Simulation summary

Task: estimate the r2SCAN+rVV10 result for TaMoFe4 (F-43m).
Answer: DOS within ~0.4 eV of E$_F$ 0.761 states/eV per atom, spin polarization around the Fermi energy 10.45 % and largest atomic spin magnetic moment 2.477 μB

Q: What does r2SCAN meta-GGA give for GaRhVTi (No. 216)?
A: The formation energy per atom is -0.71 eV per atom.

Q: What does HSE06 hybrid DFT give for TlSeO$_2$F (No. 11)?
A: The computed band gap E$_g$ is 4.50 eV.

Task: estimate the r2SCAN+SOC result for the (100) surface of LaRu2SiAs (I4mm) (10.5 Å film) (remark: doubtful: it includes the strain energy of another functional's geometry).
Answer: surface energy γ 1.82 J m⁻²

Q: What does BLYP give for the neutral Ca vacancy (V$_{\mathrm{Ca}}$) (site 1 of 2) in ZrHfCa$_2$Sb$_4$ (No. 10) (relative to the pure elements, supercell of 32 atoms) (remark: doubtful: it includes the strain energy of another functional's geometry)?
A: The E$_{form}$ is 2.73 eV.

Task: estimate the MS1 result for InSb-IV (No. 63) (remark: doubtful: it includes the strain energy of another functional's geometry).
Answer: formation energy per atom -0.02 eV per atom
Experiment gives InSb (ZnS type, F-43m) a formation enthalpy of -30.7 kJ/mol (298 K).

Q: What does r2SCAN meta-GGA give for P substituting for Al (P$_{\mathrm{Al}}$) (site 1 of 2) in Al$_2$CaO$_4$ (No. 11) (1/8 substitution)?
A: The computed largest energy gap near the Fermi level is 3.362 eV and the computed energy separation between the highest filled and lowest empty states is 3.362 eV.

Q: What does r2SCAN meta-GGA give for Hf substituting for Ti (Hf$_{\mathrm{Ti}}$) in NbTiPb$_2$O$_6$ (No. 123) (1/4 substitution)?
A: The DOS within ~0.4 eV of E$_F$ is 0.291 states/eV per atom.

Q: What does r2SCAN meta-GGA give for the (101) surface of CaMg5La4 (P4/mmm) (15.4 Å film)?
A: The WF is 2.95 eV.

Q: What does r2SCAN meta-GGA give for the (001) CoMo$_5$Nb$_6$ surface (No. 71) (20.2-Å-thick slab)?
A: The surface energy γ is 2.87 J m⁻².

Q: What does HSE06 hybrid DFT give for neutral antisite Na on the La sublattice (Na$_{\mathrm{La}}$) (site 1 of 2) in NbLa$_2$NaO$_6$ (No. 146) (supercell size: 30 atoms)?
A: The mean outward relaxation of the nearest neighbours around the defect is 0.118 Å and the maximum host-atom displacement is 0.527 Å.

Task: estimate the r2SCAN+SOC result for neutral Au_Mg in intermetallic Mg₄AuCu (I422) (48-atom supercell, referenced to the pure elements) (remark: doubtful: it includes the strain energy of another functional's geometry).
Answer: E$_{form}$ -0.18 eV

Task: estimate the DFT (PBEsol) result for the (100) Ag$_2$Pd$_5$Zr surface (No. 139) (4.0-Å-thick slab).
Answer: WF 4.74 eV

Q: What does r2SCAN meta-GGA give for Hf$_8$Si (No. 139)?
A: The DOS within ~0.2 eV of E$_F$ is 0.889 states/eV per atom.

Task: estimate the r2SCAN+SOC result for In2Au2Sn (P21/m) (remark: doubtful: it includes the strain energy of another functional's geometry).
Answer: formation energy per atom -0.23 eV per atom

Task: estimate the vdW-DF2 result for InTi$_2$Ba$_3$O$_9$ (No. 164).
Answer: DOS within ~0.4 eV of E$_F$ 0.588 states/eV per atom, spin polarization around the Fermi energy -21.03 % and largest atomic spin magnetic moment 0.163 μB

Q: What does DFT (PBEsol) give for VCrFe2 (F-43m)?
A: The volume is 11.2 Å³/atom.

Task: estimate the DFT-LDA result for MoSi$_3$C$_4$ (No. 25).
Answer: compression modulus 227 GPa

Q: What does DFT (PBEsol) give for the (11$\bar{2}$0) MoNbN surface (No. 156) (7.7-Å-thick slab)?
A: The DOS within ~0.2 eV of E$_F$ is 0.834 states/eV per atom.

Task: estimate the DFT-LDA result for Sn$_4$Se$_3$STe$_4$ (No. 8).
Answer: DOS within ~0.4 eV of E$_F$ 0.306 states/eV per atom

Task: estimate the r2SCAN+rVV10 result for Pt substituting for Ni in Ir2NiCu2Al3 (Cmm2) (1 in 4).
Answer: DOS within ~0.4 eV of E$_F$ 0.442 states/eV per atom

Task: estimate the r2SCAN meta-GGA result for Mg substituting for Ca (Mg$_{\mathrm{Ca}}$) in Tl$_2$CaO$_4$ (No. 63) (1/6 substitution).
Answer: computed largest energy gap near the Fermi level 0.288 eV and computed energy separation between the highest filled and lowest empty states 0.288 eV

Task: estimate the r2SCAN meta-GGA result for Pt$_2$YGe$_2$ (No. 129).
Answer: DOS within ~0.4 eV of E$_F$ 0.478 states/eV per atom

Task: estimate the rVV10 result for As substituting for Se (As$_{\mathrm{Se}}$) (site 1 of 4) in In$_3$Se$_2$S (No. 156) (1/12 substitution) (remark: doubtful).
Answer: cell spin magnetic moment 0.333 μB and largest atomic spin magnetic moment 0.055 μB